DFT results

ordered W₀.₂₅Mo₀.₇₅Te₂ in Imm2, orthorhombic
functional: rVV10
remark: without LO-TO splitting
maximum zone-center phonon frequency (no LO-TO splitting): 271 cm^-1